ωB97M-V//ωB97X-D3(BJ) predicts that gaseous GeHMeCl (name: chlorohydrido(methyl)germanium) has a cation relaxation energy (E_relaxed − E_neutral geometry) of -1.05 eV and an anion energy change on optimisation from the neutral molecule's geometry of -0.80 eV. r2SCAN gives an added chlorine atom in amorphous Ta36Si14N50 (in one cell, at the most stable site, with nearby atoms Ta 2.62, Ta 2.82, Si 2.86, N 2.87, N 2.89, N 2.90, Ta 2.95, Ta 2.97, Ta 3.25 Å away) (remark: a most stable site has a host atom moved to another place, and a lower one may have been missed; a learned potential made the glass) a vibration frequency of the softest of the three chlorine modes in a static host of 158 cm-1, a frequency of the second-lowest of the three chlorine vibrational modes with the host held fixed of 192 cm-1 and a highest of the three normal-mode frequencies of chlorine in a rigid host of 231 cm-1. HSE06 predicts that a vacancy of N next to interstitial H in wurtzite AlN [P63mc] (charge +1, spin 1/2, about C1 symmetry) (remark: this charge is never the stable one) has a N↑ − N↓ summed over all Al atoms of 0.55 electrons, a N↑ − N↓ summed over all H atoms of 0.20 electrons and a N↑ − N↓ summed over all N atoms of 0.25 electrons. rev-vdW-DF2 gives the band of the rock of CH3 bonded to C (mixed with the C-C stretch of CH3 bonded to C; one mode per cell) at the reacting site after the step EtSH → SEt* + H* (EtSH dissociates at a bond to H) on bare (0001)-oriented Co (slab model with a cell area of 0.8 nm²) (remark: not checked against measurements; the product may have lower forms) an integrated IR absorption intensity per cell, polarised along the surface normal of 4.9 km/mol. HSE06 gives near-interfacial oxygen vacancy in the Al2O3/GaN(0001) system (4.8 Å into the amorphous Al2O3 from interface 1, the Ga face, (0001), of GaN against Al2O3, total charge 0, reaction: the O vacancy + H2 → 2 H on its cations) (remark: one path at one site in one model; not checked against measurements) an ETS − EIS of 1.05 eV, a backward barrier of 2.15 eV and a reaction energy (negative = exothermic) of -1.10 eV. optB88-vdW on rev-vdW-DF2 geometries predicts that an ordered monolayer of the carboxylic acid C13H10O2 (R-COOH → RCOO* + H*, R = biphenyl-4-yl, H* on a surface anion) on bare (-111) surface of the monoclinic polymorph of HfO2 (remark: not checked against measurements; a small difference, which magnifies errors) has an incremental reaction energy per added molecule (2.29 → 4.58 nm⁻², negative if exothermic) of -2.8 eV. HSE06-D3(BJ)//r²SCAN+rVV10 gives the etch step (*O)2SiF2 + Cl(g) → (*O)SiClF2 + *O• (Cl• breaking the Si-O back bond, from the Si side; once the site has reacted with 1 HF) on amorphous SiO2 with 4.1 F per nm² (at a site where one Si atom starts bonded to F at 1.56, F at 1.57, O at 1.60, O at 1.60 Å, 1.45 nm² cell) (remark: not checked against measurements; one patch of a glass that a learned potential made; one site of one small amorphous model; the surface is metastable, as it has a lower form; without the halogen atom's spin-orbit coupling) a ΔE_ads before reaction (negative if bound) of -0.17 eV, a reaction energy from the separated reactants to the product of 1.06 eV and an energy change of reaction from isolated reactants to product, best site found of 0.96 eV. HSE06 gives H interstitial near the nitrided SiO2/4H-SiC interface on the polar faces (interface 1: nitrided SiO2/4H-SiC(0001), Si face, depth into amorphous SiO2: 3.5 Å, bonded neighbors: 1 C (charge +1), 1 Si (charge -1)) (remark: one site in one model) a net spin moment, q = 0 of 1 μB, an IAO charge on the hydrogen atom (q = 0) of 0.00 e and a Hirshfeld spin population of the most spin-polarized atom, H, charge state 0 of 0.86 μB. r2SCAN gives an extra O atom in amorphous Ti37Al27C36 (in one cell, at the highest saddle of the easiest endless path, with nearby atoms Al 1.75, Al 1.79, Ti 1.98 Å away) (remark: a learned potential made the glass) an imaginary vibrational frequency of O in the fixed host (lowest of three modes) of 85 cm⁻¹, a frequency of the second-lowest of the three oxygen vibrational modes with the host held fixed of 420 cm-1 and a highest of the three normal-mode frequencies of oxygen in a rigid host of 722 cm-1. DD-r²SCAN gives a Rh dopant on a Zr site (Rh_Zr) in monoclinic ZrO2 [No. 14] (lowest-energy structure taken separately for each charge) (remark: not checked against measurements) a transition level (-/3-) above Ev of 4.50 eV, a shift per unit pressure of the (-1/-3) defect level measured from the valence band edge, ET − EV of 23 meV/GPa and a rate of change with pressure of EC − ET for the (-1/-3) level of -21 meV/GPa. RPBE + Boltzmann transport gives CuNi2Ti [No. 59] (with b the longer of the a and b axes) (remark: the same calculation in r2SCAN missed its lab check) an a-axis electron mean free path at 295 K, ρλ/ρph of 8.01 nm, a λb at 295 K, electron mean free path from (ρλ)_b/ρph,b of 7.69 nm, an electron mean free path in the c direction at 295 K, as the ρλ product over the electron-phonon resistivity of 7.27 nm, a current-weighted electron MFP along a at 295 K of 8.79 nm, a b-axis electron mean free path at 295 K (current-weighted average) of 8.83 nm and a current-weighted average electronic mean free path in the c direction at 295 K of 8.32 nm. r²SCAN+rVV10 predicts that Si(OEt)4 adsorbed on hydroxylated hexagonal La2O3(0001), with 10.0 OH per nm² (non-dissociative adsorption, θ = 0.83 nm⁻²) (remark: one of several forms of this termination; the surface is metastable, as it has a lower form) has an adsorption-induced deformation energy of the surface of 0.67 eV, an energy cost of distorting the adsorbate from its free geometry to its adsorbed geometry of 3.56 eV, a ΔE_int of the deformed adsorbate and slab of -5.83 eV and a dispersion component of the adsorption energy from the nonlocal correlation functional of -0.83 eV.